With DD-PBE0 on HSE06 geometries, we obtain for the Y-Al pair (Y_Zr–Al_Zr) in m-zirconium(IV) oxide (charge -1, spin 1/2, about C1 symmetry, nucleus: Zr with 7 O at 2.08 to 2.22 Å, 3.2 Å from the atom with the most spin) (remark: this charge is never the stable one) a ⁹¹Zr quadrupole coupling constant C_Q of -22.3 MHz and a site spin magnetisation (Voronoi-cell integration) of -0.005 electrons.
Calculations on the Y-N pair (Y_Zr–N_O) in hafnium zirconate [Pc, #7] (polar orthorhombic phase, Hf and Zr in alternate (001) planes, charge +3, spin 1/2, on the O site with 1 Hf and 2 Zr at a mean 2.11 Å, about C1 symmetry, nucleus: Zr with 7 O at 2.07 to 2.36 Å, 3.2 Å from the atom with the most spin) with PBEsol on HSE06 geometries yield a ⁹¹Zr quadrupole coupling constant C_Q of 33.4 MHz and a site spin magnetisation (Voronoi-cell integration) of 0.010 electrons.
With DD-PBE0 on HSE06 geometries, we obtain for Si on Hf's site next to Zr on Hf's site in monoclinic HfO2 [P21/c] (charge -1, spin 1/2, about C1 symmetry, nucleus: Zr with 7 O at 2.09 to 2.22 Å, part of the defect, 3.33 Å from the atom with the most spin) a ⁹¹Zr quadrupole coupling constant C_Q of 34.1 MHz and a site spin magnetisation (Voronoi-cell integration) of 0.008 electrons.
Calculations on the H-vacancy pair (Hᵢ–V_O) in zircon-type ZrSiO₄ (charge -2, spin 1/2, about C1 symmetry, nucleus: Zr with 1 H at 1.87 Å and 6 O at 2.23 to 2.66 Å, with the most spin) with DD-PBE0 on HSE06 geometries (remark: not checked against measurements) yield a ⁹¹Zr quadrupole coupling constant C_Q of -20.6 MHz.